DFT results

ScIn(BO₃)₂ in R-3 (T = 600 K) was studied in r2SCAN meta-GGA, where its phonon thermal conductivity in the a direction inside one 100 nm grain equals 5.3 W/mK, its κ_L along b in a single 100 nm grain equals 5.3 W/mK and its lattice thermal conductivity κ_L of an individual 100 nm crystallite along the c axis equals 3.8 W/mK.
Within r2SCAN+rVV10, SrGa₂Se₄ (strontium selenogallate) in Cccm is found to have a vibrational Helmholtz free energy at 50 K of 27 meV/atom, a vibrational Helmholtz free energy at 100 K of 21 meV/atom, a vibrational Helmholtz free energy at 200 K of -1 meV/atom, a vibrational Helmholtz free energy at 298 K of -35 meV/atom, a vibrational Helmholtz free energy at 600 K of -182 meV/atom and a vibrational Helmholtz free energy at 1000 K of -437 meV/atom.
InGa2F9 in P321 was studied in r2SCAN meta-GGA, where its ν of the strongest IR band equals 554 1/cm, its intensity of the strongest IR band equals 947 km/mol, its combined IR intensity of all vibrational modes equals 3109 km/mol and its frequency of the highest polar LO mode equals 655 1/cm.
BaBr2·2H2O in C2/c was studied in r2SCAN meta-GGA, where its vibrational Helmholtz free energy at 50 K equals 156 meV/atom, its vibrational Helmholtz free energy at 100 K equals 152 meV/atom, its vibrational Helmholtz free energy at 200 K equals 137 meV/atom, its vibrational Helmholtz free energy at 298 K equals 115 meV/atom, its vibrational Helmholtz free energy at 600 K equals 17 meV/atom and its vibrational Helmholtz free energy at 1000 K equals -160 meV/atom.